We ran DFT-LDA on the point defect V$_{Ga}^{0}$ in Nb$_2$GaC in P6$_3$/mmc, no. 194 (32-atom cell, from the pure elements) and found that its formation energy is 2.91 eV. When the point defect V$_{O}^{0}$ (next to 1 Ga, 2 In and 1 Zn) in InGaZnO$_4$ in Imma, no. 74 (28-atom cell, from the pure elements) is calculated with SevenNet-l3i5 (machine-learned potential), the formation energy is 4.20 eV. When the point defect Be$_{i}^{0}$ in Be$_2$YTaSi$_2$ in P$\bar{3}$m1, no. 164 (24-atom cell, from the pure elements) is calculated with LAK (remark: doubtful: it includes the strain energy of another functional's geometry), the formation energy is 2.85 eV. When the point defect Ta$_{i}^{0}$ in M'-type YTaO$_4$ (24-atom cell, from the pure elements) is calculated with DFT-LDA (remark: doubtful: it includes the strain energy of another functional's geometry), the formation energy is 3.13 eV.